Computed values

compound	space group	theory	calculated band gap [eV]
lanthanum molybdenum oxide La₂MoO₅	I4/m	hybrid DFT (HSE06)	1.64
Y₂Te₄O₁₁	C2/c	hybrid DFT (HSE06)	4.64